| formula | space group | system | functional | remark | result | measured |
|---|---|---|---|---|---|---|
| alpha-cristobalite GeO2 | P41212 | - | HSE | - | calculated E_g (direct) 5.551 eV | GeO2 (rutile, P42/mnm): band gap = 4.68 eV |
| Ba2SrCdS4 | P2/m | - | GGA-PBEsol | - | harmonic average of the effective mass of holes over crystal directions 0.554 m_e; modulus of rigidity (Hill average) 22.16 GPa; E_VRH 58.29 GPa; isotropic Poisson ratio (VRH) 0.315; polycrystalline longitudinal sound velocity 4.223 km/s | - |
| Ca2MoO5 | C2 | - | PET-OMAD-S (machine-learned potential) | - | modulus of rigidity (Hill average) 29.73 GPa; E_VRH 79.22 GPa; isotropic Poisson ratio (VRH) 0.332; polycrystalline longitudinal sound velocity 5.740 km/s; transverse sound velocity v_t of the polycrystalline aggregate 2.876 km/s; Debye temperature from elastic constants 391.3 K | - |
| ordered In0.2Al0.8P | Imm2 | - | rev-vdW-DF2 | - | harmonic average of the effective mass of holes over crystal directions 0.465 m_e | - |
| La2Zn2PSbO2 | P4mm | - | PET-OMAD-S (machine-learned potential) | without LO-TO splitting | highest-frequency Γ mode without LO–TO splitting 371 cm^-1 | - |
| Cs2Te5 | C2/m | - | DFT-LDA | - | lowest Γ-point phonon frequency excluding acoustic modes (imaginary reported as negative) 44.70 cm^-1 | - |
| ordered In0.25Ga0.75P | P3m1 | - | HSE | - | calculated energy gap 1.72 eV | - |
| SbBPAs | Pmm2 | - | r²SCAN | - | formation enthalpy 0.08 eV atom⁻¹ | - |
| FeCoB2 | Imm2 | - | GGA-PBEsol | - | bulk elastic modulus 277 GPa | - |
| Lu3Pd6Ag2Au | C2/m | - | HSE | - | calculated energy gap 0.00 eV | - |
| 3C-SiC | - | +4.5% equibiaxial strain in (111), other strain components zero | MEAM (force field) | - | total energy per atom referenced to zero strain 65.65 meV per atom; avg. in-plane stress (+ = tension) 20.56 GPa | - |
| CrFe2I6 | C2/m | - | rVV10 | - | cell volume per atom 31.5 Å3/atom | - |
| MgCd3Hg2Te6 | P3m1 | - | HSE | - | lattice parameter a 4.628 Å; c lattice constant 22.71 Å; density ρ 6.022 g cm⁻³; mean distance to the closest neighbouring atom 2.831 Å | - |
| CaZn3Te4 | Pm | - | r2SCAN+D3(BJ)-ATM | - | cell volume per atom 31.7 Å3/atom | - |
| MoMn3Ge2C2 | P3m1 | - | HSE | doubtful: the cell isn't fully relaxed | cell volume per atom 12.9 Å3/atom | - |
| RbBrF2 | R-3m | - | HSE06+BSE | - | exciton binding energy (lowest direct state) 3.774 eV; excitation energy of the lowest-lying bright excitonic state 3.233 eV | - |